Q: What does r2SCANh give for trigonal GeGaAsSe (P3m1) (on the lattice of GeGaAsS)?
A: The theoretical energy gap is 1.06 eV.